Simulation summary

formula, symmetry, system, theory, remark, γ_surf [J m⁻²]
In1 Mg1, "I41/a, #88", (130) surface plane, DFT-r2SCAN, -, 0.5
Ge1 Hg1 S4 Zn1, "I-4, #82", (101) surface plane, DFT-r2SCAN, may be polar, 0.6
O1 Ta4, "P2/c, #13", (12-1) surface plane, DFT-PBEsol, -, 1.6
Bi2 S2 Te1, "R-3m, #166", (0001) surface plane, DFT-r2SCAN, -, 0.0